According to r2SCAN, B2 Ni1 Sc1 in Pnma has a density ρ of 5.06 g cm⁻³, an E_hull (compound itself excluded from the hull) of 94 meV atom⁻¹, an E_coh per atom of 5.88 eV per atom and a density of states at the Fermi energy of 0.44 per eV per atom.

According to r2SCANh, ordered Mg3Sc0.125Al1.875N4 in P1 has a density ρ of 3.15 g cm⁻³ and an E_hull (compound itself excluded from the hull) of 116 meV atom⁻¹.

According to r2SCAN, LuTaRu2 in Fm-3m has a density ρ of 13.89 g cm⁻³, an E_hull (compound itself excluded from the hull) of 44 meV atom⁻¹, an E_coh per atom of 6.76 eV per atom and a density of states at the Fermi energy of 0.11 per eV per atom.

According to r2SCAN+rVV10, Ca3 O12 Te2 Zn3 in Ia-3d has a density ρ of 5.16 g cm⁻³, an E_hull (compound itself excluded from the hull) of -57 meV atom⁻¹ and an E_coh per atom of 4.71 eV per atom.

At the r2SCAN+rVV10 level, Dy6 O12 W1 in R-3 shows a density ρ of 8.84 g cm⁻³ and an E_hull (compound itself excluded from the hull) of -24 meV atom⁻¹.

At the r2SCANh level, Zn7In16VO32 in P-43m shows a density ρ of 6.69 g cm⁻³ and an E_hull (compound itself excluded from the hull) of 56 meV atom⁻¹.

According to r2SCAN, chalcopyrite ZnSiP2 in I-42d has a density ρ of 3.41 g cm⁻³ and an E_coh per atom of 3.63 eV per atom. Experimentally, it has a density of 3.39 g/cm³ (X-ray).

According to r2SCAN+rVV10, Bi1 Ca2 in I4/mmm has a density ρ of 4.91 g cm⁻³, an E_hull (compound itself excluded from the hull) of -6 meV atom⁻¹ and an E_coh per atom of 3.26 eV per atom.

At the r2SCAN+rVV10 level, Zn5Te4S in I-4 shows a density ρ of 5.51 g cm⁻³, an E_hull (compound itself excluded from the hull) of 22 meV atom⁻¹ and an E_coh per atom of 2.73 eV per atom.

At the PBEsol level, Ga1 Si31 Ti16 in C2 shows a density ρ of 4.26 g cm⁻³, an E_hull (compound itself excluded from the hull) of 10 meV atom⁻¹ and a density of states at the Fermi energy of 0.40 per eV per atom.

At the r2SCAN level, YTi2Ir2 in I4/mmm shows a density ρ of 9.85 g cm⁻³, an E_hull (compound itself excluded from the hull) of -34 meV atom⁻¹, an E_coh per atom of 6.45 eV per atom and a density of states at the Fermi energy of 0.93 per eV per atom.

At the HSE06 level, Na8Tl7Ni8CoF48 in P312 shows a density ρ of 4.98 g cm⁻³ and an E_hull (compound itself excluded from the hull) of 14 meV atom⁻¹.